First-principles data

According to VASP (PBE), Au on Pd(100) at +2% strain, at 300 K and 0.01 ML/s has an adatom diffusion barrier on a flat terrace of 0.644 eV, a step-descent barrier of 0.518 eV, a log₁₀ of the island number density in cm⁻² of 12.88, a proportion of seed left uncovered after 1 monolayers of 3.80 % and an atoms embedded in the seed layer by exchange of 0.1 %.